When Sc₅Ni₆Al (Immm, no. 71) is calculated with DFT (r2SCAN), the Sc 3d PDOS per atom integrated over occupied states is 2.0, the centroid of the occupied Sc 3d PDOS (EF = 0) is -2.29 eV, the Ni 3d PDOS per atom integrated over occupied states is 8.9, the centroid of the occupied Ni 3d PDOS (EF = 0) is -2.13 eV, the Al 3p PDOS per atom integrated over occupied states is 2.7 and the centroid of the occupied Al 3p PDOS (EF = 0) is -3.32 eV.

When C₁₂H₈MoN₂O₄Zn (P2₁/m, no. 11) is calculated with r2SCAN+rVV10, the formation energy relative to the convex hull is 165 meV per atom, the atomization energy per atom is 5.41 eV per atom and the crystal density is 2.36 g/cm³.

When double perovskite Cs₂AgAsBr₆ is calculated with r2SCAN+rVV10, the average volume per atom is 32.0 A^3/atom.

We ran r2SCAN+rVV10 on K₃TlBi₂S₆ (C2/m, no. 12) and found that its effective mass of holes in the b direction is 1.3 m₀ and its hole eff. mass (a direction) is 1.3 m₀.

We ran r2SCAN+U+rVV10 shifted to the HSE06 gap on HgNi₂I₆ (P-31m, no. 162) and found that its refractive index perpendicular to the c axis at 589 nm is 2.75 and its index of refraction for c-polarized light (589 nm) is 2.61.

We ran DFT (r2SCAN) on YbYAgS3 (C2/m) and found that its S 3p PDOS per atom integrated over occupied states is 4.8 and its centroid of the occupied S 3p PDOS (EF = 0) is -4.24 eV.

We ran DFT (r2SCAN) on BaCaCuGeSi₂ (Fmmm, no. 69) and found that its ε2 at 3 eV excluding the intraband (Drude) term is 13 and its ε2 at 5 eV excluding the intraband (Drude) term is 6.7.

When phase III KNO₃ is calculated with DFT (r2SCAN), the nearest-neighbour bond length d(N–O) is 1.25 Å and the nearest-neighbour bond length d(K–O) is 2.79 Å.